Computed values

* RbKAs (space group #51): r2SCAN+rVV10 net magnetic moment μ 0.11 Bohr magnetons per atom
* Hf6In2N (space group #164): r2SCAN mean Hf Bader volume 18.5 Å3, mean In Bader volume 26.5 Å3, mean N Bader volume 11.7 Å3
* K4NpTa3O12 (space group Im-3m): r2SCAN shifted to the HSE06 gap static refractive index n(0) 2.06, electronic part of the relative permittivity (ε_el) 4.22, refractive index at 589 nm 2.11, Abbe number 22, direct absorption onset at α = 1 μm⁻¹ 2.93 eV, computed absorption onset relative to the band gap 0.03 eV
* Mo5NiIr4 (space group #123): r2SCAN ε″ (interband, 0.5 eV) 66, ε″ (interband, 0.75 eV) 54, ε″ (interband, 1 eV) 49, ε″ (interband, 1.25 eV) 44, ε″ (interband, 1.5 eV) 45, ε″ (interband, 2 eV) 35